Calculated properties

Cs2NaScP2 (Ibam), absolute temperature 600 K by r2SCAN+rVV10 => frequency below which heat is carried (50%) 40 cm-1, frequency below which heat is carried (90%) 169 cm-1